β-gallium oxide, gallium-site lead (PbGa), Ga site type: 6 × O at mean 2.00 Å, spin polarization 0 μB at q = +1 and 1 μB at q = 0 by r2SCAN meta-GGA (remark: one charge is never the lowest (negative U); from an extrapolated curve; such barriers missed their lab check, and real ones can be far lower) → classical activation energy for electron capture at charge +1, from the CC diagram 0.05 eV, non-radiative electron-capture barrier by Marcus theory, starting from charge state +1 0.06 eV
bare zinc-blende ZnS(110), surface Zn atom (bonded to 3 S, and to Br of the adsorbate; 0.1 Å below the adsorbate-free surface's top heavy atom) beside reacted HBr (split into Br (on Zn) and H (on S)), adsorbed at a surface density of 0.82 × 10¹⁴ per cm² by r2SCAN ΔSCF on r2SCAN+rVV10 geometries (remark: its lab check passed, but had no case like this; other products may be lower) → Zn 2p3/2 chemical shift referenced to the substrate's own Zn 2p3/2 line -0.48 eV, initial-state term of ΔE_B(Zn 2p3/2) relative to the substrate line -0.79 eV, final-state (screening) contribution to the Zn 2p3/2 binding energy shift from the substrate line 0.31 eV
HfO2:(V,N) in the polar Pca2₁ phase, 12.5% cation-site V and 6.25% anion-site N, cell and ions relaxed to zero stress, single Hf28V4O60N4 SQS cell, single-domain state, 1 along the long axis, 3 along P measured from the fluorite phase by HSE06 hybrid DFT (remark: not checked against measurements) → piezoelectric coefficient e33 -2.28 C/m², piezoelectric coefficient e31 -3.45 C/m², piezoelectric coefficient e32 -1.25 C/m², piezoelectric coefficient e15 -0.67 C/m², piezoelectric coefficient e24 0.31 C/m²
α-cristobalite SiO2(101) with 4.9 single silanols per nm², band of the Si-Cl stretch of Cl bonded to Si (one mode per cell) at the reacting site after the step O-H* + SiMe3Cl → O-SiMe2Cl* + CH4, 1.6 nm² cell by rev-vdW-DF2 (remark: such values missed their lab check in r2SCAN+rVV10; the product may have lower forms; less sure, as it couples to atoms that were held) → harm. freq. 439 cm-1
TS1 for In–N cleavage by H3PO4 in the InN cluster model In(OH)F(H2O)-NHIn(OH)2(H2O) in aqueous solution, 3 further explicit waters, etchant at 1 mol/L, a path on which the metal first binds the new group; at this point: In-O forms by ωB97M-V/SMD//B3LYP-D4 → Wiberg bond order between the central In and the leaving N 0.48, charge of the central In in Knizia's intrinsic atomic orbital scheme 1.60 e, IAO atomic charge on the departing N atom -0.99 e, WBI(In–O, forming) 0.10
PdSi (palladium monosilicide) (space group Pnma, orthorhombic), free-standing wire, 0.64 nm across and running along [100],, 12 atoms per unit cell, composition Pd6Si6 by RPBE on rescaled r2SCAN geometries → calculated E_g 0.04 eV [experimental value: undoped PdSi (B31, Pnma): band gap = 0 eV (a metal, no gap)]
zincblende SiGe, oxygen-boron pair (O(i)–B(Ge)), an ordered alloy, charge -1, Cs symmetry, local vibrational mode: the 2nd highest of 11 by r2SCAN meta-GGA → harm. freq. 762 cm-1, harmonic vibrational frequency (64-site supercell, single k-point) 765 cm-1, ω_harm (¹⁶O→¹⁸O at defect O) 760 cm-1, ω_harm (defect B: ¹¹B → ¹⁰B) 784 cm-1, harmonic frequency with one ²⁸Si atom 1.59 Å from the defect's O replaced by ³⁰Si 753 cm-1
Rh (rhodium) (space group Fm-3m, cubic), cleavage along a (111) plane doped with Ti at Rh sites, Ti areal density 4.0 nm⁻², i.e. 1 per 4 in-plane primitive cells, uncharged cell, interlayer spacing 2.19 Å at the cut by r2SCAN meta-GGA (remark: this method missed its lab check; r2SCAN probably overstates the clean faces' magnetism) → change in relaxed work of separation per Ti atom (bulk-to-surface segregation energy, negative if embrittling) 0.35 eV, relative change in relaxed cleavage energy compared with the pristine crystal 4.9 %
Ru(0001) with 0.25 ML of O in hcp hollows, (2×2), band of the bend of CH bonded to two C and Ru (mixed with the C-C stretch of CH bonded to two C and Ru; the highest in wavenumber of 5 such; 3 modes per cell) at the reacting site after the step RuCp2 → C10H9Ru* + H* (RuCp2 dissociates at a C-H bond of a ring), in-plane cell area of 1.0 nm² by DFT (PBEsol) (remark: not checked against measurements; the product may have lower forms) → I_IR per cell (E ⊥ surface) 1.4 km/mol
amorphous GaZnO_x (Ga/Zn = 1/2), 48 Zn atoms, pristine, quenched model 7 by LAK on r2SCAN geometries (remark: such values missed their lab check; a learned potential made the glass) → mean absolute ⁶⁷Zn NQCC (C_Q) over all Zn nuclei 24.2 MHz, average absolute nuclear quadrupole coupling constant (C_Q) of ⁶⁷Zn for the 45 sites with 4-fold oxygen coordination 23.2 MHz
amorphous InGaO_x (In/Ga = 1/5), O atom (bonded to 3 Ga; 2.94 Å from the defect) at an O vacancy holding one H (charge +1; as H on metal; the missing O was bonded to 3 Ga; nearest metals Ga at 1.9 Å, Ga at 2.2 Å, Ga at 2.5 Å, Ga at 3.4 Å and Ga at 3.4 Å) by HSE06 on r2SCAN geometries (remark: such values missed their lab check; a learned potential made the glass; includes a lasting rearrangement of the glass) → ¹⁷O C_Q -5.03 MHz
Nb4N3 (space group I4/mmm), Fe on N's site, the lowest of the inequivalent sites, rich limits set by the pure elements or spontaneous vacancies, ignoring other compounds by RPBE on r2SCAN geometries (remark: not checked against measurements) → Fe impurity formation energy in the Nb-rich limit, referenced to bulk Fe 3.00 eV, Fe impurity formation energy in the N-rich limit, referenced to bulk Fe 4.83 eV